Computed values

[a test of r²SCAN's magnetic order (no splitting calculated)] orthorhombic BaCoOS [Cmcm]: HSE06 mean altermagnetic band splitting = 0.000 eV
[a study of an altermagnet's splitting in HSE06 (with r²SCAN's k-mesh correction)] orthorhombic Mn2CoH7 [Imm2]: HSE06 mean altermagnetic band splitting = 0.222 eV
[a study of an altermagnet's splitting in HSE06 (with r²SCAN's k-mesh correction)] tetragonal KCoO2 [P41212] (remark: from a coarse k-mesh): HSE06 mean altermagnetic band splitting = 0.027 eV
[a test of r²SCAN's magnetic order (no splitting calculated)] orthorhombic LiRh2OsO6 [Pmn21]: HSE06 mean altermagnetic band splitting = 0.000 eV
[a test of r²SCAN's magnetic order (no splitting calculated)] orthorhombic vanadium(III) oxychloride [Pmmn]: HSE06 mean altermagnetic band splitting = 0.000 eV
[a study of an altermagnet's splitting in HSE06 (with r²SCAN's k-mesh correction)] monoclinic Sr2OsO5 [C2/c] (remark: from a coarse k-mesh): HSE06 mean altermagnetic band splitting = 0.021 eV
[a study of an altermagnet's splitting in HSE06 (with r²SCAN's k-mesh correction)] tetragonal NaMn2SbTe [I41md] (remark: from a coarse k-mesh): HSE06 mean altermagnetic band splitting = 0.228 eV
[a test of r²SCAN+U's magnetic order (no splitting calculated)] monoclinic LiCr2F6 [Pc]: HSE06 mean altermagnetic band splitting = 0.000 eV
[a study of an altermagnet's splitting in HSE06 (with r²SCAN+U+rVV10's k-mesh correction)] orthorhombic CaMnBr4 [Fdd2]: HSE06 mean altermagnetic band splitting = 0.035 eV
[a test of r²SCAN's magnetic order (no splitting calculated)] orthorhombic RbFe2S3 [Cmcm]: HSE06 mean altermagnetic band splitting = 0.000 eV
[a study of an altermagnet's splitting in HSE06 (with r²SCAN's k-mesh correction)] FeO(OH) [I41md]: HSE06 mean altermagnetic band splitting = 0.085 eV
[a test of r²SCAN+rVV10's magnetic order (no splitting calculated)] monoclinic CuTiF4 [P21/c]: HSE06 mean altermagnetic band splitting = 0.000 eV
[a test of r²SCAN+U's magnetic order (no splitting calculated)] tetragonal NaMnVF6 [P42nm]: HSE06 mean altermagnetic band splitting = 0.000 eV
[a test of r²SCAN+U's magnetic order (no splitting calculated)] monoclinic ZnMnF4 [P2/c]: HSE06 mean altermagnetic band splitting = 0.000 eV
[a study of an altermagnet's splitting in HSE06 (with r²SCAN's k-mesh correction)] monoclinic CaFeSiO5 [C2/c] (remark: from a coarse k-mesh): HSE06 mean altermagnetic band splitting = 0.055 eV
[a test of r²SCAN+rVV10's magnetic order (no splitting calculated)] monoclinic Cr2TiO5 [Cc]: HSE06 mean altermagnetic band splitting = 0.000 eV